| formula | system | functional | remark | In 1s BE shift (initial state only) vs. mean In BE of the defect-free film [eV] | In 1s BE shift (initial state only, same atom, defective minus pristine) [eV] |
|---|---|---|---|---|---|
| amorphous In-Ga mixed oxide with a molar In-to-Ga ratio of 2:1 | In atom (bonded to 6 O; 3.38 Å from the defect) at an O vacancy holding one H (charge +1; as H on metal; the missing O was bonded to 2 In and 1 Ga; nearest metals Ga at 1.9 Å, In at 2.3 Å, In at 2.6 Å, In at 3.2 Å and In at 3.4 Å) | r2SCAN | not checked against measurements; a learned potential made the glass; without the cell's charged background, about 0.2 eV higher per unit of positive charge; with the core hole its sign may differ | 0.29 | 0.09 |
| amorphous In2O3 | In atom (bonded to 6 O; 3.41 Å from the defect) at interstitial H (charge -1; as H on metal; nearest metals In at 1.9 Å, In at 2.1 Å, In at 2.9 Å, In at 3.3 Å and In at 3.4 Å) | r2SCAN | not checked against measurements; a learned potential made the glass; usually not the lowest form at this charge; without the cell's charged background, about 0.2 eV higher per unit of positive charge; with the core hole its sign may differ | -0.44 | 0.05 |
| amorphous 5:1:6 indium-gallium-zinc oxide | In atom (bonded to 5 O and 1 H; to 5 O without the defect; 2.24 Å from the defect) at an O vacancy with one H 2.7 Å away (charge -1; as H on metal; the missing O was bonded to 1 In, 1 Ga and 1 Zn; the metals nearest to the vacant site are Ga at 1.6 Å, Zn at 1.7 Å, In at 2.3 Å, Zn at 3.2 Å and Zn at 3.7 Å) | r2SCAN | not checked against measurements; a learned potential made the glass; it may ionize in a larger cell; metals trap two of the electrons, and in HSE06 such forms are almost never as stable as charge +1; without the cell's charged background, about 0.2 eV higher per unit of positive charge; with the core hole its sign may differ | -0.39 | -0.02 |
| amorphous 2:1:3 indium-gallium-zinc oxide | In atom (bonded to 6 O; 2.63 Å from the defect) at interstitial H (charge -1; as a hydroxyl; nearest metals Zn at 2.2 Å, In at 2.4 Å, In at 2.6 Å, Zn at 2.7 Å and Zn at 2.8 Å) | r2SCAN | not checked against measurements; a learned potential made the glass; it may ionize in a larger cell; metals trap two of the electrons, and in HSE06 such forms are almost never as stable as charge +1; without the cell's charged background, about 0.2 eV higher per unit of positive charge; with the core hole its sign may differ | -0.29 | -0.01 |